First-principles data

crystal & space group & case & theory & remark & result \\
\hline
MeOH adsorbed on bare cubic TaN(100), distorted & - & associative (non-dissociative) adsorption at 0.65 nm⁻² & rev-vdW-DF2 & the same calculation in r2SCAN+rVV10 missed its lab check; the thin slab distorts; the surface is metastable, as it has a lower form & energy of adsorption, negative when adsorption is favorable -1.06 eV \\
a-InGaZnO (In:Ga:Zn = 2:1:1) & - & Zn atom (bonded to 5 O; 3.24 Å from the defect) at interstitial H (charge -1; as H on metal; nearest metals Ga at 1.8 Å, In at 2.1 Å, Zn at 2.6 Å, Zn at 2.7 Å and In at 3.0 Å) & r2SCAN meta-GGA & such values missed their lab check; a learned potential made the glass; usually not the lowest form at this charge & ⁶⁷Zn quadrupolar coupling constant C_Q 12.3 MHz; ηQ 0.50 \\
Ni(CO)* on Si-terminated NiSi2(111) & - & - & rev-vdW-DF2 & this method missed its lab check & E_f (vs. Ni(s), CH4(g), H2O(g), H2(g)) 0.94 eV \\
amorphous Si2N2O network & - & reaction Si-O + HCl → Si-Cl + H-O of one molecule with one Si-O bond, scission of a representative 1.64 Å bond, with 1 O and 3 N around the attacked silicon and 2 Si subtending 126° at the leaving oxygen & r²SCAN+rVV10 & barely checked against measurements; a learned potential made the glass; probably about 0.2 eV too low, to judge by coupled cluster on molecules & saddle-point energy (isolated molecule + pristine glass taken as zero) 2.94 eV; ΔE‡ relative to the molecule's lowest minimum beside the bond 3.00 eV \\
gaseous ZnH(SiH3) & - & name: hydrido(silyl)zinc & binary-encounter-Bethe (BEB) theory on Hartree-Fock orbitals with an ωB97M-V threshold & not checked against measurements & electron-impact total ionization cross section (TICS) at 10 eV 0.0750 Å²; electron-impact total ionization cross section (TICS) at 12 eV 0.502 Å²; electron-impact total ionization cross section (TICS) at 15 eV 1.75 Å²; electron-impact total ionization cross section (TICS) at 20 eV 3.72 Å²; electron-impact total ionization cross section (TICS) at 30 eV 6.21 Å²; electron-impact total ionization cross section (TICS) at 50 eV 7.80 Å² \\
m-HfO2 & - & substitutional N impurity at the O site, charge 0, spin 1/2, on the O site with 3 Hf at a mean 2.08 Å, about C1 symmetry, nucleus: O with 3 Hf at 2.05 to 2.13 Å, 2.79 Å from the atom with the most spin & DD-PBE0 on HSE06 geometries & this charge is never the stable one & isotropic hyperfine parameter a for ¹⁷O -6.57 MHz; anisotropic ¹⁷O hyperfine coupling constant b (A∥ = a + 2b) -4.58 MHz; ¹⁷O nuclear quadrupole coupling e²Qq/h -0.57 MHz; Voronoi spin population of the atom 0.027 electrons \\
Pca2₁ Hf0.5Zr0.5O2 with Y on 6.25% and Ta on 6.25% of the cation sites & - & stress-free cell, one SQS of composition Hf14Zr14Y2Ta2O64, uniform +P to -P reversal, polar ↔ spacer layers & r²SCAN+rVV10 & not checked against measurements; another path to the same state is lower & polarisation switching barrier 86.2 meV per formula unit \\
pseudomorphic Fe on Ag(100) & - & - & r²SCAN+rVV10 in VASP & this method missed its lab check on wetting & first-layer binding energy per atom with respect to isolated gas-phase atoms (positive if bound) 3.52 eV; subsurface burial energy of the first monolayer, per atom (negative if burial is favored) -0.48 eV \\
F occupying the oxygen site in a-InGaZnO4 & - & parent site O, CN = 4: Zn (1.97 Å), In (2.06, 2.20, 2.21 Å) & HISS & a learned potential made the glass; not checked against measurements; one site in one model; the ion has left its site, so it's more like an interstitial near a neutral vacancy & (1+/1−) charge transition level below the CBM 0.34 eV \\
production of NH2⁻ plus Ga(NH2)2 by dissociative attachment of a free electron to vapor-phase Ga(NH2)3 & - & - & r²SCAN-D4//ωB97X-D3(BJ) & not checked against measurements & thermochemical threshold Eth(0 K) 3.03 eV \\
HfZrO4 & Pc, monoclinic & substitutional Si impurity at the Hf site, polar orthorhombic phase, Hf and Zr in alternate (001) planes, charge 0, C1 symmetry, local vibrational mode: the 3rd highest of 3, mostly of atoms other than the defect's Si & HSE06 at r²SCAN's lattice & its lab check passed, but had no case like this; the structure may be metastable in r2SCAN & harmonic vibrational frequency 858 1/cm \\
one Na atom on free-standing monolayer 1H-TaS2 with one S vacancy in the upper face & - & - & RPBE on rev-vdW-DF2 geometries & not checked against measurements & penetration barrier from above, relative to the landing site 4.54 eV; energy barrier for penetration through the sheet from below, measured from the landing site 4.64 eV \\
Sr and Sn co-doped wurtzite GaN (25% and 25% of cation sites, respectively) & - & no applied stress, one SQS realization with cell contents Ga24Sr12Sn12N48 & r2SCAN meta-GGA & not checked against measurements & lattice constant a 3.476 Å; lattice constant c 5.522 Å \\
CO2 on the silanol-free α-quartz SiO2(0001) surface terminated by Si–O–Si bridges & - & associative (non-dissociative) adsorption at 0.70 nm⁻² & rev-vdW-DF2//r²SCAN+rVV10 & not checked against measurements & energy of adsorption, negative when adsorption is favorable -0.17 eV \\
V_Ga + 2H complex near the amorphous SiO2/amorphous InGaZnO4 interface & - & a-InGaZnO4 side of interface 1, d = 2.6 Å & r2SCAN meta-GGA & one site in one model; a metastable level in HSE06; the glass itself may hold the carrier; includes a wider rearrangement of the stack; an unsure charge correction; the same calculation in HSE06 missed its lab check & (+4/+3) charge transition level above the VBM of amorphous InGaZnO4 0.45 eV \\
pristine (0001) facet of Co & - & ordered monolayer of the sulfonic acid C18H38O3S (R-SO3H → RSO3* + ½ H2, R = octadecyl), grafting density 3.81 molecules/nm², 1 per simulation cell & rev-vdW-DF2 & not checked against measurements & per-molecule reaction energy ΔEr (from the uncoated surface and gaseous reactant, ΔEr < 0 favorable) -2.61 eV; energy change per unit area on reaction of the gas with the uncoated surface (negative if energy is released) -9.9 eV/nm²; work function of the surface without the monolayer 5.22 eV \\